Simulation summary

Formula; Symmetry; System; Theory; Remark; Formation energy from the elements [eV/atom]
Zr₂GeSiO₈; Cmm2, No. 35; -; DFT-PBE; -; -2.64
HfZr₃S₈ (hafnium zirconium sulfide); P-4m2, No. 115; -; revTPSS; doubtful: it includes the strain energy of another functional's geometry; -1.36
Zr₅Bi₃P (zirconium bismuth phosphide); P6₃/mcm, No. 193; -; MACE-MPA-0 (machine-learned potential); -; -0.66
HfSnO4; Cm; -; MACE-MPA-0 (machine-learned potential); -; -2.67
LiHfZr₂ intermetallic; Pmm2, No. 25; -; MACE-MPA-0 (machine-learned potential); -; 0.21
Sn2Si3Ge5; I-4m2; -; MACE-MPA-0 (machine-learned potential); -; 0.07
MgYAuPb intermetallic; F-43m, No. 216; -; DFT (LDA); doubtful: it includes the strain energy of another functional's geometry; -0.54
SrAl₄ intermetallic; I4/mmm, No. 139; -; PBE+D3(BJ); doubtful: it includes the strain energy of another functional's geometry; -0.20
β-tin nitride; -; -; DFT-PBEsol; -; 0.19
InGaO3; R3; R3 order with 88% unlike pairs; DFT-PBE; -; -1.65
ScAg₃C (scandium silver carbide); Pm-3m, No. 221; -; DFT-PBEsol; -; 0.55
RbNiFeAs₂ (rubidium nickel iron arsenide); I-4m2, No. 119; -; DFT-PBEsol; doubtful: it includes the strain energy of another functional's geometry; -0.36